Calculated properties

Task: estimate the r2SCAN+rVV10 result for the band of the antisymmetric deformation of CH3 bonded to N (2 modes per cell) at the reacting site after the step O-H* + (O)2Hf(NEtMe)2* → (O)3Hf(NEtMe)* + HNEtMe (earlier: Hf(NEtMe)4 binds at O-H and loses NEtMe as HNEtMe, then the grafted group loses NEtMe as HNEtMe to another O-H) on amorphous SiO2 with 4.1 OH per nm² (1.5 nm² cell) (remark: not checked against measurements; one small patch, and a learned potential made the glass; the product may have lower forms).
Answer: infrared intensity (per cell, field normal to the surface) 2.2 km/mol

Task: estimate the r2SCAN result for an O atom (bonded to 3 Ga; 3.53 Å from the defect) at interstitial H (charge -1; as H on metal; nearest metals Ga at 1.5 Å, Ga at 2.7 Å, Ga at 2.8 Å, Ga at 2.9 Å and Ga at 3.1 Å) in amorphous In-Ga-O with In:Ga = 1:5 (remark: not checked against measurements; a learned potential made the glass; usually not the lowest form at this charge; without the cell's charged background, about 0.2 eV higher per unit of positive charge; with the core hole its sign may differ).
Answer: initial-state O 1s binding-energy shift (relative to its element's mean in the defect-free film) -0.15 eV and initial-state O 1s binding-energy shift (relative to the same atom without the defect) 0.07 eV

Q: What does r2SCAN with half a core hole give for an O atom (neighbours In at 2.04 Å (which has 4 O), Zn at 2.07 Å (4 O), In at 2.10 Å (6 O), In at 2.11 Å (6 O)) in In-Ga-Zn oxide (amorphous, 2:1:1 metal atomic ratio) (pristine, quenched model 7, 1 eV broadening, energies calibrated against the measured ZnO peak) (remark: such values missed their lab check; a learned potential made the glass)?
A: The onset of the O K-edge absorption (where the cross-section reaches 0.25 Mb) is 531.56 eV, the centroid of the O K-edge absorption (over 528 to 548 eV) is 538.84 eV, the peak energy of the O K-edge absorption (1st of 3 peaks) is 533.1 eV, the peak energy of the O K-edge absorption (2nd of 3 peaks) is 536.6 eV and the peak energy of the O K-edge absorption (3rd of 3 peaks) is 546.6 eV.

Q: What does r2SCAN on HSE06 geometries give for the F_O–F_O complex in cubic yttrium oxide (charge -1, spin 1/2, about C1 symmetry, nucleus: Y with 6 O at 2.24 to 2.37 Å, 3.74 Å from the atom with the most spin)?
A: The net spin on the atom (in its Voronoi cell) is 0.117 electrons.

Q: What does r2SCAN give for a Ga atom (bonded to 4 O; 3.80 Å from the defect) at an O vacancy holding one H (charge -1; as H on metal; the missing O was bonded to 1 In, 1 Ga and 1 Zn; nearest metals Ga at 1.7 Å, In at 2.0 Å, Zn at 2.2 Å, Ga at 3.2 Å and Ga at 3.7 Å) in In-Ga-Zn oxide (amorphous, 1:4:1 metal atomic ratio) (remark: such values missed their lab check; a learned potential made the glass; metals trap two of the electrons, and in HSE06 such forms are almost never as stable as charge +1)?
A: The quadrupole coupling C_Q of ⁷¹Ga is 14.2 MHz and the field-gradient asymmetry η is 0.58.

Task: estimate the one-shot HSE06 on r2SCAN+rVV10 orbitals and geometries result for a free-standing (001) film of 6 cation layers cut from monoclinic (P21/c) ZrO2 (2×1 cell, bare, doped with 2 Sc for Zr and 1 O vacancy per 54 Å² cell, dopants in the second cation layer) (remark: not checked against measurements; includes a move of the O vacancy to the surface).
Answer: solution energy (taking up bixbyite Sc2O3 and giving off monoclinic ZrO2) 0.338 eV per Sc

Q: What does RPBE//rev-vdW-DF2 give for Al(CH₃)₂* + NiCl₂* → Al(CH₃)₂Cl* + NiCl* on NiAl(100) (Al termination) (remark: this method puts whole depositions too far uphill)?
A: The reaction energy (each species adsorbed separately) is 0.06 eV.

Task: estimate the HSE06-D3(BJ)//r2SCAN+rVV10 result for the etch step Br2(g) → Br (on 1 O) + Br (on 1 Ti) (Br2 breaking its Br-Br bond) on bare tetragonal SrTiO3(001), TiO2-ended (1.21 nm² cell) (remark: not checked against measurements).
Answer: adsorption energy before reaction (negative if bound) -0.83 eV and reaction energy (from the separated reactants to the product) -1.00 eV

Q: What does PBEsol give for Mn diffusion along the (10-12)[1-210] symmetric tilt grain boundary in hcp Ru (remark: the same calculation in r2SCAN missed its lab check)?
A: The energy of the substitutional Mn above the most stable state of Mn there is 0.00 eV, the energy of the pair of substitutional Mn and a vacancy on Ru sites above the most stable state of Mn there is 1.69 eV and the energy of the Mn interstitial or interstitialcy above the most stable state of Mn there is 3.15 eV.

Q: What does DD-RSH-CAM give for Pᵢ in ordered AlSb₀.₇₅As₀.₂₅ (P4̄3m, No. 215) (ordered phase of the alloy) (remark: a lower state may be missing; spin-orbit coupling matters here, and is left out; this method missed its lab check)?
A: The transition level above valence band (+1/-1) is 0.63 eV and the transition level below conduction band (+1/-1) is 0.85 eV.

Q: What does binary-encounter-Bethe (BEB) theory on Hartree-Fock orbitals with an ωB97M-V threshold give for gaseous SbCl3(thf) (name: trichloro(tetrahydrofuran)antimony) (remark: not checked against measurements)?
A: The total electron-impact ionization cross section at 70 eV is 23.9 Å², the total electron-impact ionization cross section at 100 eV is 23.2 Å², the total electron-impact ionization cross section at 200 eV is 18.3 Å², the total electron-impact ionization cross section at 500 eV is 10.6 Å² and the total electron-impact ionization cross section at 1000 eV is 6.42 Å².

Q: What does r2SCAN+rVV10 give for CO on clean Ag(111) (molecularly adsorbed at 0.87 per nm²)?
A: The deformation energy of the surface is 0.02 eV, the deformation energy of the adsorbate is 0.00 eV, the interaction energy of the deformed adsorbate and surface is -0.39 eV, the nonlocal dispersion term of the adsorption energy is -0.15 eV, the zero-point energy change on adsorption is 0.03 eV and the highest harmonic wavenumber of the adsorbate is 2107 cm-1.

Task: estimate the harmonic transition-state theory on optB88-vdW//rev-vdW-DF2 result for AlH₃F(ads) → AlH₃(ads) + F(ads) on RuAl(110) with mixed Al/Ru termination (remark: the same calculation in rev-vdW-DF2 missed its lab check on barriers).
Answer: log10 of the forward rate constant in s⁻¹ (200 °C) 8.2, log10 of the forward rate constant in s⁻¹ (300 °C) 9.3, log10 of the forward rate constant in s⁻¹ (400 °C) 10.0 and log10 of the backward rate constant in s⁻¹ (300 °C, per site at unit coverages) 13.1

Task: estimate the r2SCAN on HSE06 geometries result for the F_O–Hᵢ complex in θ-alumina (C2/m, No. 12) (charge -1, spin 1/2, on the O site with 3 Al at a mean 1.83 Å, about C1 symmetry, nucleus: O with 4 Al at 1.80 to 1.97 Å, 1.8 Å from the atom with the most spin) (remark: this charge is never the stable one; in a test radical the isotropic part was over 25% off the all-electron value).
Answer: isotropic ¹⁷O hyperfine coupling a -91.0 MHz and axial ¹⁷O hyperfine coupling b (A∥ = a + 2b) -6.47 MHz

Q: What does HSE06 (relaxed in HSE06) give for O interstitial in amorphous In-Ga-Zn-O (In:Ga:Zn = 1:3:2) (site-averaged, Fermi level at the conduction band minimum (n-type limit), ½O₂ reference) (remark: a learned potential made the glass; not checked against measurements, and a related check on crystals missed)?
A: The formation energy (charge -1) is 0.07 eV.

Task: estimate the HSE06 result for substitutional vanadium on the Ga site in monoclinic gallium oxide (charge 0, spin 1, on the Ga site with 6 O at a mean 2.00 Å, about Cs symmetry, nucleus: Ga with 4 O at 1.83 to 1.86 Å, 3.34 Å from the atom with the most spin, mean of 2 alike) (remark: the isotropic part lacks core polarization).
Answer: principal ⁶⁹Ga hyperfine value (smallest in size) 19.4 MHz, principal ⁶⁹Ga hyperfine value (middle in size) 19.6 MHz and principal ⁶⁹Ga hyperfine value (largest in size) 23.0 MHz